Ta2Mn3Si [P63/mmc], (10-10) surface, 12.5 Å film
functional: r2SCAN
near-Fermi-level density of states (DOS, window half-width ≈ 0.2 eV): 0.710 states/eV per atom
near-E_F spin polarization: 7.88 %
highest spin magnetic moment among all atomic sites: 3.862 μ_B